{"compound": "CH2 adsorbed at the bare (100) facet of TiN", "system": "non-dissociative adsorption, θ = 0.86 nm⁻²", "method": "RPBE", "minimum C-Ti distance between adsorbate C and surface Ti [Å]": 2.18}